Calculated properties

Calculations on Cs2Rb2AgAuP2 [C2] with EV93 yield a conduction-band effective mass of 0.50 m0.
Calculations on Ir substituting for Si in Hf2Si [I4/mcm] (1 in 8) with SG4 yield a density of states N(E) averaged over approximately E_F ± 0.4 eV of 0.681 states/eV per atom.
With PBEsol, we obtain for Ti6N [P-31m] a density of states N(E) averaged over approximately E_F ± 0.4 eV of 0.964 states/eV per atom.
Calculations on Ru3Ir2 [P-6m2] with r2SCAN+D3(BJ)+SOC yield a density of states N(E) averaged over approximately E_F ± 0.4 eV of 0.859 states/eV per atom.
Calculations on the point defect V_Sc^{×} (3-fold site) in Sc3C2 [P-3m1] (C-rich case, periodic cell with 35 atoms) with HSE06 (remark: doubtful: it includes the strain energy of another functional's geometry) yield an energy of formation of 4.61 eV.
Calculations on Ti3In [Pm-3n] with r2SCAN yield a density of states N(E) averaged over approximately E_F ± 0.4 eV of 1.343 states/eV per atom.
With HSE06, we obtain for a CoNi2Sn4(110) slab [C2/m] (slab thickness = 7.6 Å) a calculated bandgap of 0.00 eV.
With PBEsol+DMFT, we obtain for RuSn [Pm-3m] a largest persistent d-electron local moment in the paramagnet of 0.060 Bohr magnetons, a largest instantaneous d-shell magnetic moment of 1.428 Bohr magnetons and an effective mass enhancement of 1.162.